Computed values

compound	system	functional	remark	result
amorphous Ga-Zn oxide (Ga:Zn = 1:1)	Ga atom (bonded to 5 O; 3.44 Å from the defect) at an O vacancy holding one H (charge -1; as H on metal; the missing O was bonded to 3 Ga; nearest metals Ga at 1.8 Å, Ga at 1.9 Å, Ga at 2.3 Å, Zn at 3.1 Å and Zn at 3.2 Å)	LAK on r²SCAN geometries	such values missed their lab check; a learned potential made the glass; metals trap two of the electrons, and in HSE06 such forms are almost never as stable as charge +1	⁷¹Ga quadrupolar coupling constant C_Q 15.0 MHz
ferroelectric o-phase (Pca21) Hf<sub>0.5</sub>Zr<sub>0.5</sub>O<sub>2</sub> (001) layer between two grounded W (110) contacts	8 cation planes thick, ordered alloy, bcc W strained to fit the film, abrupt single-domain model, polarization counted from cubic fluorite, with 1/2 O removed and 1/2 F added for each outermost cation at its top interface, polarized away from the top interface	LDA on r²SCAN+rVV10 geometries	not checked against measurements	change in the top electron barrier on going from the stoichiometric to the off-stoichiometric interface -0.24 eV
O-site N dopant in amorphous InGaZnO (In/Ga/Zn = 1/1/2)	at an O site originally bonded to Ga at 1.79 Å, Ga at 1.85 Å, Zn at 1.94 Å	r2SCAN meta-GGA	a learned potential made the glass; not checked against measurements, and a related check on crystals missed; one site in one model	E(-1/+1) - E<sub>VBM</sub> 0.68 eV
Si-O bond-breaking reaction between H2O and Si(OH)<sub>3</sub>-OH in liquid water	3 further explicit waters, in pure water, associative path	ωB97M-V/SMD//B3LYP-D4	this method missed its lab check; in ωB97M-V/SMD it lies below a neighboring minimum, so is no barrier from that side	Gibbs free energy of the first transition state (Si-O bond formation) relative to the separated reactants at 25 °C 54.7 kJ mol⁻¹; G(TS2, 2 H transfers) − G(separated reactants) at 25 °C 90.8 kJ mol⁻¹; relative free energy of TS3 (2 H transfers, 25 °C, isolated reactants = 0) 90.9 kJ mol⁻¹
amorphous carbon-doped silicon oxide (SiCOH) with a methyl/Si molar ratio of two thirds (represented by Si<sub>27</sub>C<sub>18</sub>O<sub>45</sub>H<sub>54</sub>)	one H2O molecule	transition-state theory on PBE0-D3(BJ) on r²SCAN+rVV10 geometries	not checked against measurements; the glass is a bond-switching model; may hold only below about 10^5 Pa; uncertain by an order of magnitude or more; a real film may be far more permeable; in some cells a lower path may be missing, or the top is approximate, as no saddle converged	decadic logarithm of the gas permeability coefficient in mol/(m s Pa), low-concentration limit, 25 °C, median of 5 model cells -14.5
reaction ZrI2* → ZrI* + I* on Si-terminated ZrSi2(021) (axes c < a < b)	-	RPBE//rev-vdW-DF2	this method puts whole depositions too far uphill	energy change of the surface reaction, each species adsorbed on its own -0.11 eV
pristine rhodium (111) substrate	surface Rh atom (bonded to H and 9 Rh, and to C of the adsorbate; level with the adsorbate-free surface's top heavy atom) beside intact adsorbed MgCp2, coverage 1.01 per nm²	PBEsol ΔSCF on r²SCAN+rVV10 geometries	its lab check passed, but had no case like this; partly dissociated, with a bond stretched by over 18%; at best metastable, as a reacted form is lower	Rh 3d5/2 binding energy (referenced to the Fermi level, calibrated to one measured line) 306.92 eV; Rh 3d5/2 relative binding energy (substrate line set to zero) -0.30 eV
pristine (110) facet of Mo	ordered monolayer of the alkyne C10H18 (R-C≡CH → RCC* + ½ H2, R = octyl), 4.09 molecules per nm², 2 per cell	BEEF-vdW on rev-vdW-DF2 geometries	this kind of calculation missed its lab check; such changes were mostly too negative	change in work function after coating (Δφ) -0.71 eV
amorphous In<sub>2</sub>O<sub>3</sub> with an O vacancy	-	DD-PBE0	a learned potential made the glass; not checked against measurements; leaves out sites that trap nothing; some of its traps are shallow in r2SCAN, and may ionise in a larger cell	standard deviation over sites of the Fermi level at which charge states +2 and 0 have equal formation energy 0.31 eV; σ of ε(+2/0) over sites, after any downhill hop at each charge 0.21 eV; σ of ε(+2/0) over sites, both charges on the same site 0.30 eV
an O vacancy with added H near the interface of amorphous HfO2 on amorphous In3GaZn2O8	0.1 Å into the amorphous HfO2 from interface 1	r2SCAN meta-GGA	one site in one model; shallow levels aren't counted; the passivant doesn't stay bonded at the defect; includes a wider rearrangement of the stack	only stable charge state within the gap of amorphous In<sub>3</sub>GaZn<sub>2</sub>O<sub>8</sub> 3 e
O-deficient site (V_O) with added N close to the a-Al<sub>2</sub>O<sub>3</sub>/a-In<sub>3</sub>GaZn<sub>2</sub>O<sub>8</sub> interface	0.4 Å into the amorphous Al2O3 from interface 1	r2SCAN meta-GGA	one site in one model; a lower structure may be missing; not checked against measurements	N binding energy at fixed charge state q = +2 (free-atom reference, positive = bound) 0.90 eV; binding energy with respect to atomic N (positive = exothermic binding) at E<sub>F</sub> = E<sub>V</sub> of amorphous In<sub>3</sub>GaZn<sub>2</sub>O<sub>8</sub> 0.90 eV; detachment energy of nitrogen as a free atom when the Fermi level lies at midgap of amorphous In<sub>3</sub>GaZn<sub>2</sub>O<sub>8</sub> 0.91 eV; binding energy E<sub>b</sub> referenced to an isolated N atom, positive for a bound state, for the Fermi level at the conduction band minimum of amorphous In<sub>3</sub>GaZn<sub>2</sub>O<sub>8</sub> 2.57 eV
In-Ga-Zn oxide (amorphous, 5:1:3 metal atomic ratio)	O atom (neighbours Zn at 2.08 Å (which has 4 O), In at 2.14 Å (5 O), In at 2.15 Å (5 O), In at 2.28 Å (6 O); 2.69 Å from the defect) at an O vacancy (charge 0; the missing O was bonded to 2 In and 2 Zn; nearest metals In at 1.4 Å, Zn at 1.8 Å, Zn at 2.6 Å, In at 2.6 Å and Zn at 3.1 Å)	HSE06 ΔSCF on r²SCAN geometries	not checked against measurements; a learned potential made the glass	O 1s chemical shift in binding energy, referenced to the average of all O sites in the defect-free film -0.28 eV